First-principles data

Within r²SCAN, CaPdSn (Pnma) is found to have a density of 6.48 g/cm³, an energy above competing phases of -42 meV/atom, a cohesive energy of 3.99 eV/atom and a states at Fermi level of 0.37 per eV per atom.
Within r²SCAN+rVV10, SnVO3F (P2_1/c) is found to have a density of 5.70 g/cm³, an energy above competing phases of 27 meV/atom and a cohesive energy of 5.43 eV/atom.
Within r²SCAN, Li2BiIO5 (P212121) is found to have a density of 5.82 g/cm³, an energy above competing phases of 57 meV/atom and a cohesive energy of 3.60 eV/atom.
Within r²SCAN, Sc2PtAl (P4/mmm) is found to have a density of 7.03 g/cm³, a cohesive energy of 5.24 eV/atom and a states at Fermi level of 0.34 per eV per atom.
Co5SiP2 (P3) was studied in r²SCAN+rVV10, where its density equals 7.32 g/cm³, its energy above competing phases equals 65 meV/atom, its cohesive energy equals 5.02 eV/atom and its states at Fermi level equals 0.38 per eV per atom.
Ba3Mo2As4 (Cmmm) was studied in r²SCAN, where its density equals 5.68 g/cm³, its energy above competing phases equals 70 meV/atom, its cohesive energy equals 4.11 eV/atom and its states at Fermi level equals 0.29 per eV per atom.
Within r²SCAN, Ba2SnMo2N4 (P2_1) is found to have a density of 5.70 g/cm³, an energy above competing phases of 120 meV/atom, a cohesive energy of 4.90 eV/atom and a states at Fermi level of 0.39 per eV per atom.
In4C (P2/c) was studied in r²SCAN, where its density equals 6.61 g/cm³, its cohesive energy equals 3.42 eV/atom and its states at Fermi level equals 0.37 per eV per atom.
Within r²SCAN, Sr2LaO3 (P4/nmm) is found to have a density of 5.85 g/cm³, an energy above competing phases of 22 meV/atom, a cohesive energy of 5.67 eV/atom and a states at Fermi level of 0.16 per eV per atom.
Within r²SCAN, AuGeNbO5 (Pca2_1) is found to have a density of 8.03 g/cm³, an energy above competing phases of 87 meV/atom and a cohesive energy of 5.37 eV/atom.
Within r²SCAN, PtTi2O6 (P2/m) is found to have a density of 6.77 g/cm³, an energy above competing phases of 19 meV/atom and a cohesive energy of 5.97 eV/atom.
In9B (P21/m) was studied in r²SCAN, where its density equals 7.05 g/cm³, its cohesive energy equals 2.74 eV/atom and its states at Fermi level equals 0.37 per eV per atom.
Within r²SCAN+U, CuCo2FeO5 (Cmcm) is found to have a density of 5.33 g/cm³ and an energy above competing phases of 230 meV/atom.
Sr4ScO5 (P-3m1) was studied in r²SCAN, where its density equals 4.46 g/cm³, its energy above competing phases equals 73 meV/atom, its cohesive energy equals 5.53 eV/atom and its states at Fermi level equals 0.06 per eV per atom.
Within r²SCAN+U, Mg5CoFe12O24 (Imm2) is found to have a density of 4.50 g/cm³ and an energy above competing phases of 38 meV/atom.
Within r²SCAN, RaSnWO6 (Pc) (spin-unpolarized) is found to have a density of 7.07 g/cm³ and a cohesive energy of 5.70 eV/atom.
L12 Ni3Pt was studied in r²SCAN, where its density equals 12.96 g/cm³, its energy above competing phases equals -10 meV/atom, its cohesive energy equals 5.00 eV/atom and its states at Fermi level equals 1.29 per eV per atom.
PaFe2 (P6_3/mmc) was studied in r²SCAN, where its density equals 12.03 g/cm³, its energy above competing phases equals -7 meV/atom, its cohesive energy equals 5.26 eV/atom and its states at Fermi level equals 1.41 per eV per atom.
Within r²SCAN, Ga4ZrO8 (R-3m) is found to have a density of 5.73 g/cm³ and a cohesive energy of 5.26 eV/atom.
When AlPO4 (P3121) is measured, the density is 2.566 g/cm³ (trigonal, 293 K). Within r²SCAN, α-AlPO4 is found to have a density of 2.61 g/cm³, an energy above competing phases of -80 meV/atom and a cohesive energy of 5.92 eV/atom.
YZrIrO6 (Cc) was studied in r²SCAN, where its density equals 7.21 g/cm³, its energy above competing phases equals 81 meV/atom, its cohesive energy equals 6.36 eV/atom and its states at Fermi level equals 0.15 per eV per atom.
Y3CuO5 (C2/m) was studied in r²SCAN, where its density equals 5.18 g/cm³, its energy above competing phases equals 69 meV/atom and its cohesive energy equals 6.63 eV/atom.
SrFeSi2O6 (C2/c) was studied in r²SCAN+U, where its density equals 4.14 g/cm³ and its energy above competing phases equals -2 meV/atom.
Within r²SCAN, Ba2MgIrO6 (Fm-3m) is found to have a density of 7.40 g/cm³, an energy above competing phases of -64 meV/atom and a cohesive energy of 5.29 eV/atom.
Within r²SCAN, Mg2MnAl3 (Ama2) is found to have a density of 2.96 g/cm³, an energy above competing phases of 14 meV/atom, a cohesive energy of 3.04 eV/atom and a states at Fermi level of 0.35 per eV per atom.
LiCo2Rh (F-43m) was studied in r²SCAN, where its density equals 8.11 g/cm³, its energy above competing phases equals 98 meV/atom, its cohesive energy equals 4.11 eV/atom and its states at Fermi level equals 0.54 per eV per atom.
NdMn2Ge2 (I4/mmm) was studied in r²SCAN, where its density equals 6.98 g/cm³, its energy above competing phases equals -121 meV/atom and its states at Fermi level equals 0.45 per eV per atom.
Mo5N4 (Cm) was studied in r²SCAN, where its density equals 9.27 g/cm³, its energy above competing phases equals 22 meV/atom, its cohesive energy equals 5.72 eV/atom and its states at Fermi level equals 0.41 per eV per atom.
Fe2SBr2 (C2) was studied in r²SCAN+rVV10, where its density equals 4.09 g/cm³, its energy above competing phases equals 31 meV/atom and its cohesive energy equals 3.78 eV/atom.
Mn3SiO8 (P-3m1) was studied in r²SCAN, where its density equals 5.06 g/cm³ and its cohesive energy equals 5.18 eV/atom.
Within r²SCAN, Li3NbO3 (R3) (spin-unpolarized) is found to have a density of 4.13 g/cm³, a cohesive energy of 5.01 eV/atom and a states at Fermi level of 0.555 per eV per atom.
CoSnF7 (P4_2/mmc) was studied in r²SCAN+U+rVV10, where its density equals 3.61 g/cm³ and its energy above competing phases equals 107 meV/atom.